Simulation summary

r²SCAN predicts that LaFeSi [P4/nmm, tetragonal] has a N(E) within ~0.2 eV of EF of 0.905 states/eV per atom.
r²SCAN predicts that wurtzite aluminium phosphide (-3.6% biaxial strain parallel to (112̄0), zero out-of-plane strain) (remark: without LO-TO splitting) has a top zone-centre optical mode of 480 cm⁻¹.
LDA gives SnBi2P2I2 [R3m] (at 1.5 GPa) a V/N of 27.3 Å³ per atom.
r²SCAN predicts that Sc₂YInO₆ [R3, rhombohedral] (biaxially strained by +0.5% in the (0001) plane) has a V/N of 12.7 Å³ per atom.
RPBE gives MnFe₇ [Cmmm, orthorhombic] (biaxially strained by +1% in the (010) plane) a magnetic moment per atom of 2.00 Bohr magnetons per atom.
r²SCAN+D3(BJ) gives ZrSnS₄ [P3̄m1, trigonal] a heat of formation of -1.24 eV/atom.
PBE predicts that Hf2ZrNbO8 [Amm2] (+1% biaxial strain in the (010) plane) has a calculated band gap Eg of 0.00 eV.
PBEsol gives lanthanum cobalt oxide [Imma, orthorhombic] (biaxially strained by -3% in the (010) plane) a N(E) within ~0.2 eV of EF of 0.614 states/eV per atom, a spin polarisation near the Fermi level of -51.26 %, a max. atomic spin moment ms of 0.905 Bohr magnetons, a total energy per atom referenced to zero strain of 19.38 meV/atom and a mean in-plane stress σ∥ (positive = tensile) of -9.760 GPa.